With LDA, we obtain for TlRb₂I₃ in No. 71 an atomic volume of 43.2 A^3/atom.